formula	space group	theory	result
Cu2Hf3Sc	P4mm	r2SCAN meta-GGA	nearest neighbours (Hf–Cu) 2.81 Å; nearest neighbours (Sc–Cu) 2.86 Å
V5B2P	I4/mcm	r2SCAN meta-GGA	nearest neighbours (B–B) 1.86 Å; nearest neighbours (V–B) 2.22 Å; nearest neighbours (V–P) 2.42 Å
B6GdNi12	R-3m	r2SCAN meta-GGA	nearest neighbours (Ni–B) 2.02 Å; nearest neighbours (Gd–Ni) 3.05 Å
Ba2InSe5Tm	Cmc21	r²SCAN+rVV10	nearest neighbours (In–Se) 2.52 Å; nearest neighbours (Tm–Se) 2.71 Å; nearest neighbours (Ba–Se) 3.25 Å
Ag6NbCl12	R-3	r²SCAN+rVV10	nearest neighbours (Nb–Cl) 2.37 Å; nearest neighbours (Ag–Cl) 2.52 Å
Ag2GeO6Te	P-31c	r2SCAN meta-GGA	nearest neighbours (Ge–O) 1.90 Å; nearest neighbours (Te–O) 1.94 Å; nearest neighbours (Ag–O) 2.39 Å
Al2Hf3Ir2NiZn	Amm2	r2SCAN meta-GGA	nearest neighbours (Ni–Al) 2.43 Å; nearest neighbours (Ni–Zn) 2.49 Å; nearest neighbours (Ir–Al) 2.71 Å; nearest neighbours (Hf–Ir) 2.74 Å
B6Ta2Ti2V	Cmmm	r2SCAN meta-GGA	nearest neighbours (B–B) 1.71 Å; nearest neighbours (Ti–B) 2.29 Å; nearest neighbours (Ta–B) 2.36 Å; nearest neighbours (V–B) 2.38 Å
AgLa2Pt4Sb3	P-4m2	r2SCAN meta-GGA	nearest neighbours (Pt–Sb) 2.56 Å; nearest neighbours (Pt–Ag) 2.67 Å; nearest neighbours (La–Pt) 3.44 Å
Ga3NiY4	Pmm2	r2SCAN meta-GGA	nearest neighbours (Ni–Ga) 2.50 Å; nearest neighbours (Ga–Ga) 2.62 Å; nearest neighbours (Y–Ni) 2.92 Å; nearest neighbours (Y–Ga) 3.01 Å
C14H18Br2N2	P1	r²SCAN+rVV10	nearest neighbours (H–N) 1.05 Å; nearest neighbours (C–H) 1.08 Å; nearest neighbours (C–N) 1.33 Å; nearest neighbours (C–C) 1.36 Å; nearest neighbours (H–Br) 2.14 Å
AlSr4Zn	P4/mmm	r2SCAN meta-GGA	nearest neighbours (Sr–Zn) 3.37 Å; nearest neighbours (Sr–Al) 3.41 Å